First-principles data

We ran r²SCAN+rVV10 on LaEuSb (I4/mmm) and found that its largest atomic magnetic moment is 7.16 μ_B, its magnetisation μ0M is 1.04 T, its magnitude of the spin polarisation of the Fermi-level density of states is 57 % and its energy advantage of parallel spin alignment over the best alternative arrangement is 51 meV per magnetic atom.

We ran r2SCAN meta-GGA on the (11-2) surface plane of KNi2As2 (C2/m) (nonmagnetic calculation) and found that its work function Φ is 3.90 eV.

When Na3WO4Cl (P4/nmm) is calculated with r2SCAN meta-GGA, the heat of formation is -2.28 eV/atom.

We ran VASP (PBEsol with hybrid band edges) on SnS grown in a hydrogen ambient (10^−4 bar, 500 °C, anion share 1) with Na at a doping level of 10^18.1 cm⁻³ and given a post-growth anneal at 350 °C (remark: hydrogen from H2 or its compound with the anion, whichever gives it the lower chemical potential) and found that its log10 of the hole concentration in cm⁻³ is 19.30, its log10(compensating charge concentration [cm^-3]) is 12.36, its log10 concentration at the solubility limit (at./cm³) is 20.23 and its dopant supersaturation is -0.518 eV.

We ran PET-OMat, by classical dynamics on NaLi2LaH6 (Fm-3m) (element: H, temperature: 600, vacancies: 2) and found that its log10 of the H tracer diffusion coefficient (or its upper bound) at 600 K with 2% H vacancies, from MD with a universal interatomic potential is -6.05 cm²/s, its log₁₀ H-ion conductivity (or upper bound) at 600 K with 2% H vacancies from MD with a universal interatomic potential is -0.73 S/cm and its Ea for H diffusion (2% H-site vacancies, uMLIP-MD) is 0.30 eV.

We ran our DFT code (PBEsol) on SiO2: α-quartz with 2 C, 1 N and 1 H added, and 2 Si removed, structure 83820c and found that its energy relative to the starting structure is 1.95 eV.

When La3Mg4Ge4 (Immm) is calculated with r2SCAN meta-GGA, the volume per atom is 23.9 Å³/atom.

We ran r2SCAN meta-GGA on Zr5Ga2Si (I4/mcm) and found that its calculated density is 6.60 g/cm³, its decomposition energy (negative if stable) is 16 meV per atom, its energy of cohesion is 5.53 eV/atom and its N(EF) is 0.67 per eV per atom.

We ran r²SCAN+rVV10 on the (0001) surface plane of Li4Sc5Po6Te4 (P-3m1) and found that its work function Φ is 6.16 eV.

When HfO2: monoclinic HfO2 with 1 O and 2 Ta added, and 2 Hf removed, in charge state +1, structure c22f40 is calculated with our DFT code (PBEsol), the energy relative to the starting structure is 0.10 eV.

We ran DD-RSH-CAM, with the vacuum from r²SCAN+rVV10 on the (11-20) surface of KLiSb2O6 (R3) and found that its E_vac − E_VBM (DD-RSH-CAM) is 8.30 eV and its electron affinity (EA) from the DD-RSH-CAM hybrid functional is 4.34 eV.

We ran r²SCAN+U on La2MoO6 (I-42m) and found that its net magnetization is 0.00 μB/atom.

We ran r2SCAN meta-GGA on Na4V2O7 (P2_12_12_1) and found that its heat of formation is -2.43 eV/atom. As measured, Na4V2O7 (phase not stated) has a formation enthalpy of -2934.7 kJ/mol, or -2.3397 eV/atom (298 K).

When the (110) surface plane of MgHg2 (I4/mmm) is calculated with r2SCAN meta-GGA, the work function Φ is 3.96 eV.

When PbThF6 (P2_1/m) is calculated with r²SCAN+rVV10, the heat of formation is -3.80 eV/atom.

We ran r2SCAN meta-GGA on lead uranate (R-3m) and found that its calculated density is 10.01 g/cm³, its decomposition energy (negative if stable) is 17 meV per atom and its energy of cohesion is 5.93 eV/atom.

When cubic BN doped with beryllium to a concentration of 10^19.5 cm⁻³ and grown at 1700 °C and anion share 1 is calculated with our DFT code (r²SCAN), the log10 of the hole concentration in cm⁻³ is 18.99, the acceptor level measured from the valence-band edge is 0.174 eV and the dopant supersaturation is -0.240 eV.

We ran DFT (PBEsol) on Mg3Al (Fm-3m) and found that its calculated density is 2.02 g/cm³ and its N(EF) is 0.39 per eV per atom.

When PbCu2SiS4 (Ama2) is calculated with r²SCAN+rVV10, the net magnetization is 0.00 μB/atom.

When LaRu2BeGa2 (P4/mmm) is calculated with r2SCAN meta-GGA, the heat of formation is -0.51 eV/atom.

We ran HSE (33% exact exchange) with PBEsol spin-orbit shift on GaSb containing 10^19.65 Be atoms/cm³, grown at 600 °C and anion richness 0.54 (0 = anion-poor, 1 = anion-rich) and found that its acceptor level measured from the valence-band edge is 0.0107 eV.

When SnS grown at 300 °C with anion share 1, incorporating 50% SnSe and 10^19.04 thallium atoms per cm³ is calculated with VASP (PBEsol), the log10 of the hole concentration in cm⁻³ is 19.34, the acceptor level measured from the valence-band edge is 0.00130 eV and the dopant supersaturation is -0.403 eV.

When Ca2Al2GeO7 (P-421m) is calculated with r2SCAN meta-GGA, the calculated density is 3.44 g/cm³, the decomposition energy (negative if stable) is 39 meV per atom and the energy of cohesion is 5.91 eV/atom.

When HoCuSi (P6_3/mmc) is calculated with r2SCAN meta-GGA, the heat of formation is -0.73 eV/atom.